Q: What does r2SCANh give for W2AlInO8 (P-3m1) (remark: doubtful: it includes the strain energy of another functional's geometry)?
A: The mixing enthalpy with respect to P$\bar{3}$m1 WInO$_4$ and P$\bar{3}$m1 WAlO$_4$ is 215.7 meV/atom.